{"compound": "Gd2Mo2C3", "space_group": "C2/m", "method": "r²SCAN", "mean Bader charge on gadolinium atoms [e]": 1.57, "mean Bader charge on molybdenum atoms [e]": 0.91, "mean Bader charge on carbon atoms [e]": -1.65}